compound  case  functional  remark  result
amorphous Si$_{3}$N$_{4}$ surface bearing 4.3 fluorine atoms and 4.3 NH groups per square nanometer  etch step (*N)3SiF + H2O(g) → (*N)2SiF(OH) + *NH (H2O breaking the Si-N back bond), at the Si atom initially bonded to one F (1.58 Å) and three N (1.73, 1.77, 1.80 Å), 1.80 Å bond cleaved, 1.16 nm² surface cell  r2SCAN+rVV10  not checked against measurements; its edge-sharing tetrahedra may be unusually reactive; one patch of a glass that a learned potential made; one site of one small amorphous model; the surface is metastable, as it has a lower form  ΔE (separated reactants → product) -1.69 eV
elementary step CH$_{3}$C(O)C(CH)CH$_{2}$* + O* → CH$_{2}$C(CH)C(CH$_{2}$)O* + OH* on Ru(10$\bar{1}$1)  -  RPBE//rev-vdW-DF2  not checked against measurements  reaction energy with each species adsorbed separately 0.45 eV
decomposition CH$_{4}$* → CH$_{3}$* + H* over MnP-structured RhSi (011), Si termination, axes b < a < c  -  RPBE//rev-vdW-DF2  not checked against measurements  reaction energy with each species adsorbed separately -0.19 eV
dissociation of adsorbed CCHO into adsorbed CCO and H on Mo(321)  -  RPBE//rev-vdW-DF2  not checked against measurements  reaction energy with each species adsorbed separately -0.10 eV
a-HfO$_{2}$ (6.7 OH/nm²)  reaction Hf(NEtMe)4 → HfC12H32N4(H)* (in which the surface's O-H bond parts, with what it took from the surface in brackets; Hf(NEtMe)4 = tetrakis(ethylmethylamido)hafnium) at a full inhibitor layer of bis(dimethylamino)dimethylsilane (bound by SiMe2(NMe2)2 + H* → SiC4H12N* + C2H7N; 1.7 per nm²), less one molecule per cell,, surface cell area 1.19 nm²  optB88-vdW//r2SCAN+rVV10  not checked against measurements; a product has no bond to the surface, and might desorb; one patch of a glass that a learned potential made  final-state energy with products adsorbed, relative to reactants at infinite separation -1.91 eV
Si(100)-(2×1) with two H per dimer, one on each dimer atom  reaction Si-H* + MoCl5 → Si-MoCl4* + HCl at a full inhibitor layer of butylphosphonic acid (bound by BuPO3H2 + H* → PC4H10O3* + H2; 5.1 per nm²), less one molecule per cell,, surface cell area 1.18 nm²  r2SCAN+rVV10  not checked against measurements; the separated products may be too high  ΔE, separated reactants → separated products 0.86 eV
elementary step CH$_{3}$NCH* → CH$_{2}$NCH* + H* on the Si-terminated (011) surface of IrSi (axes b < a < c)  -  RPBE//rev-vdW-DF2  not checked against measurements  reaction energy with each species adsorbed separately 0.81 eV
clean Pt(111)  reaction MoCl5 → MoCl4* + Cl* at a full inhibitor layer of ethanol (bound by EtOH → C2H5O* + ½ H2; 4.2 per nm²), less one molecule per cell,, surface cell area 1.67 nm²  rev-vdW-DF2//r2SCAN+rVV10  not checked against measurements; the inhibitors move aside, over an unknown barrier  final-state energy with products adsorbed, relative to reactants at infinite separation -1.15 eV